Computed values

(001)-oriented monoclinic ZrO2 after surface hydroxylation (7.5 × 10¹⁴ OH/cm² in bridging sites), N atom (in C8H24N4Ta; bonded to 2 C and Ta, and to Zr of the surface; one of 2 alike) of the adsorbed product of the step O-H* + Ta(NMe2)5 → O-Ta(NMe2)4* + HNMe2, adsorption density 0.93 nm⁻² | PBEsol ΔSCF on r²SCAN+rVV10 geometries (remark: its lab check passed, but had no case like this; the product may have lower forms) | N 1s BE (vs. E_vac of the adsorbate-free surface, one-point calibration to experiment): 402.78 eV
aminated monoclinic HfO2(001), with 3.8 bridging NH2 and 3.8 bridging OH per nm², surface N atom (bonded to 2 H, and to C of the adsorbate; 2.0 Å above the adsorbate-free surface's top heavy atom) beside reacted CO2 (turned into CH2NO2 (with NH2 from the slab, on Hf)), coverage 0.95 per nm² | PBEsol ΔSCF on r²SCAN+rVV10 geometries (remark: its lab check passed, but had no case like this; the surface is metastable, as it has a lower form; other products may be lower) | N 1s BE (vs. E_vac of the adsorbate-free surface, one-point calibration to experiment): 405.03 eV
adsorbate-free Cu (100) facet, N atom (in C6H18N3Ti; bonded to 2 C and Ti; one of 2 alike) of the adsorbed product of the step Ti(NMe2)4 → Ti(NMe2)3* + NMe2*, adsorption density 0.99 nm⁻² | RPBE ΔSCF on r²SCAN+rVV10 geometries (remark: its lab check passed, but had no case like this; the product may have lower forms) | N 1s binding energy (referenced to the Fermi level, calibrated to one measured line): 398.13 eV
adsorbate-free Ir (111) facet, N atom (in C6H18N3Ti; bonded to 2 C and Ti, and to Ir of the surface; one of 2 alike) of the adsorbed product of the step Ti(NMe2)4 → Ti(NMe2)3* + NMe2*, adsorption density 0.98 nm⁻² | r²SCAN ΔSCF on r²SCAN+rVV10 geometries (remark: its lab check passed, but had no case like this; the product may have lower forms) | N 1s binding energy (referenced to the Fermi level, calibrated to one measured line): 398.58 eV
clean GaAs(110) slab, N atom (bonded to H and 2 Si, and to Ga of the surface) of intact adsorbed SiMe3(NHSiMe3), adsorption density 0.74 nm⁻² | HSE06 ΔSCF on r²SCAN+rVV10 geometries (remark: its lab check passed, but had no case like this) | N 1s BE (vs. E_vac of the adsorbate-free surface, one-point calibration to experiment): 403.70 eV
clean Cu2O(111) slab, N atom (bonded to 2 C and Si, and to Cu of the surface) of intact adsorbed SiMe2(NMe2)2, adsorption density 0.81 nm⁻² | HSE06 ΔSCF on r²SCAN+rVV10 geometries (remark: its lab check passed, but had no case like this; another termination may be more stable; the surface is metastable, as it has a lower form) | N 1s BE (vs. E_vac of the adsorbate-free surface, one-point calibration to experiment): 404.98 eV
clean InP(110) slab, N atom (bonded to H and 2 Si, and to In of the surface) of intact adsorbed SiMe3(NHSiMe3), adsorption density 0.68 nm⁻² | r²SCAN ΔSCF on r²SCAN+rVV10 geometries (remark: its lab check passed, but had no case like this) | N 1s BE (vs. E_vac of the adsorbate-free surface, one-point calibration to experiment): 403.51 eV
TiN(001)/m-ZrO2(010)/TiN(001) stack with 5.5 extra O atoms per nm², N atom (bonded to 5 Ti at 1.97 to 2.37 Å; 3.1 Å from the defect's centre; in the electrode's outer plane) at O on N's site (in the electrode's outer plane) in a stack | r²SCAN ΔSCF (remark: atoms' shifts narrowly missed their lab check; one small model of the interface) | N 1s BE (vs. E_F, calibrated to one measured line): 396.30 eV | N 1s binding energy shift with respect to the average peak position within the electrode without the defect: -0.88 eV
OH-terminated amorphous Al2O3 (7.2 OH nm⁻²), N atom (bonded to 2 C and Zr; one of 3 alike) of intact adsorbed Zr(NEtMe)4, adsorption density 0.45 nm⁻² | r²SCAN ΔSCF on r²SCAN+rVV10 geometries (remark: its lab check passed, but had no case like this; one small patch, and a learned potential made the glass; the surface is metastable, as it has a lower form; at best metastable, as a reacted form is lower; a bond of the surface opens) | N 1s BE (vs. E_vac of the adsorbate-free surface, one-point calibration to experiment): 402.90 eV
Si3N4(0001) (β phase, NH2: 6.0 nm⁻², NH: 6.0 nm⁻²), surface N atom (bonded to H and Si, and to V of the adsorbate; donating an H bond to N; level with the adsorbate-free surface's top heavy atom) beside the adsorbed product of the step N-H* + VO(OiPr)3 → N-VO(OiPr)2* + iPrOH, adsorption density 0.67 nm⁻² | HSE06 ΔSCF on r²SCAN+rVV10 geometries (remark: its lab check passed, but had no case like this; the product may have lower forms) | N 1s BE (vs. E_vac of the adsorbate-free surface, one-point calibration to experiment): 401.11 eV | E_B(N 1s) − E_B(substrate N 1s): 0.67 eV
bilayer of a-Al2O3 on top of a-InGaZn4O7, added N atom (bonded to 4 Al at 1.78 to 2.14 Å; 5.3 Å into the amorphous Al2O3 from the interface) at an O vacancy with added N (charge -1; 5.3 Å into the amorphous Al2O3 from the interface) in a stack | PBEsol ΔSCF on HSE06 geometries (remark: atoms' shifts narrowly missed their lab check; one small model of the interface) | core-level N 1s binding energy (on a scale that puts the mean O 1s line of the amorphous Al2O3 at 531 eV, calibrated to one measured line of each element): 395.68 eV
zinc-blende ZnS(110) with 1 H2S per top Zn (⅓ dissociated into SH and H), N atom (in C2H8N, which has no bond to the surface; bonded to 2 H and 2 C; donating 2 H bonds to S) of reacted HNMe2 (turned into C2H8N (with H from the slab, with no bond to the surface)), adsorption density 0.82 nm⁻² | r²SCAN ΔSCF on r²SCAN+rVV10 geometries (remark: its lab check passed, but had no case like this; the surface is metastable, as it has a lower form; other products may be lower) | N 1s BE (vs. E_vac of the adsorbate-free surface, one-point calibration to experiment): 406.74 eV